DFT results

La3Os (Pnma), (001) surface plane, Os termination above La by DFT-r2SCAN -> work function φ 2.97 eV
CaNi2O3(O2) (Pmmn), (001) surface plane, 2 O termination above Ca and O by DFT-r2SCAN -> work function φ 6.08 eV
Ti4NiC2 (Cmcm), (130) surface plane, TiNi termination above 2 Ti by DFT-r2SCAN -> work function φ 4.10 eV
BiIn3Te2 (I4/mmm), (110) surface plane, BiIn3Te2 termination above BiIn3Te2 by r2SCAN+rVV10 -> work function φ 4.35 eV
ZrFe6P4 (P-6m2), (20-21) surface plane, P termination above 2 P by DFT-r2SCAN -> work function φ 4.52 eV
SrIn3 (P6_3/mmc), (10-10) surface plane, Sr termination above In by DFT-r2SCAN -> work function φ 3.06 eV
Ba2Pd2Ga3 (C2/m), (001) surface plane, half a plane of Ga termination above Pd by DFT-r2SCAN -> work function φ 3.12 eV
Sc3Co2Si4 (C2/m), (010) surface plane, Sc3Co2Si4 termination above Sc3Co2Si4 by DFT-r2SCAN -> work function φ 4.26 eV
HfTi3N4 (Pm-3m), (210) surface plane, HfN (out of HfTiN2) termination above Ti2N2 by DFT-r2SCAN -> work function φ 2.49 eV
ErNi4Au (F-43m), (100) surface plane, 2 Ni termination above Er by DFT-r2SCAN -> work function φ 4.39 eV
Ni4Ge3Si (Pm), (10-1) surface, ending in half a plane of Ge over Ge and Si by DFT-r2SCAN -> work function φ 4.78 eV
MnNi4Ga3 (R-3m), (0001) surface plane, Ni termination above Ga by DFT-r2SCAN -> work function φ 4.48 eV